Compound, Symmetry, Functional, Remark, Heat of formation [eV atom⁻¹]
TiMnTe8, "P422, no. 89", MACE-MPA-0 (machine-learned potential), doubtful: it relaxed to a cell whose proportions differ from the given one's by over 8%, -0.25